Calculated properties

## MoTa2CN2 (space group Amm2, orthorhombic)
PET-MAD-S 1.6 (machine-learned potential) results
volume: 11.4 Å³ per atom

## ordered CaZr$_{0.5}$Ti$_{0.5}$O$_3$ (space group P4mm)
DFT (PBEsol) results
second-order elastic constant C$_{44}$: 32.34 GPa
Poisson's ratio from the Hill-averaged bulk and shear moduli: 0.322
polycrystalline P-wave velocity: 6.582 km/s
speed of sound (shear waves, polycrystal): 3.370 km/s
elastic Debye temperature θ$_D$: 480.2 K

## beta-LaSc$_3$B$_4$O$_{12}$ (space group R32), -3% [1-100] uniaxial strain, lateral dimensions fixed
WC results
calculated band gap E$_g$: 4.38 eV

## breithauptite (nickel antimonide), +1.5% biaxial (0001) strain at constant perpendicular cell length
PET-OMat-S (machine-learned potential) results
E$_{strain}$: 5.688 meV atom⁻¹
⟨σ$_∥$⟩ (tension positive): 3.346 GPa

## Hg3S2Se (space group P3m1), at 3 GPa
PBE0 results
calculated band gap E$_g$: 0.51 eV

## W4SSe7 (space group P3m1), +1.6% biaxial strain in the (0001) plane
rev-vdW-DF2 results
(0001) out-of-plane strain: -0.719 %

## Sc$_2$F$_3$Br$_3$ (space group R3)
SevenNet-0+D3(BJ) (machine-learned potential) results
lowest ω$_{opt}$(Γ) (< 0 if imaginary): 57.26 cm⁻¹

## SnSSe, isolated sheet
rev-vdW-DF2 results
remark: doubtful
conduction-band effective mass: 0.35 mₑ

## ordered Rb$_{0.5}$Li$_{0.5}$CuTe (space group P-3m1)
LAK results
calculated minimum vertical band gap: 1.166 eV

## Sr$_2$ZrPbO$_6$ (space group P4/mmm), lattice fixed to that of Sr$_2$TiPbO$_6$
DFT (PBE) results
remark: doubtful
hole effective mass (harmonic mean over directions): 0.558 mₑ

## Ti$_4$RuNi$_3$Si$_4$ (space group Pm)
DFT (r2SCAN) results
formation energy: -0.85 eV per atom

## B2 RuAl (space group Pm-3m), at 12 GPa
DFT (PBE) results
remark: without LO-TO splitting
top zone-centre optical mode: 342 cm⁻¹

## Cr4OS3Br4 (space group Pmm2)
DFT-LDA results
highest spin moment of any atom: 2.840 μ_B

## anti-CdI2-type silver(I) oxide, (0001) biaxial strain, ε = +3%
PBEsol+SOC results
N(E) within ~0.2 eV of E$_F$: 0.576 states/eV per atom
⟨v$_F$⟩: 4.019 10⁵ m/s

## CuCdPb2O4 (space group P4mm)
LDA+U results
calculated band gap E$_g$: 0.00 eV

## InBr, sheet
revPBE results
calculated minimum vertical band gap: 2.632 eV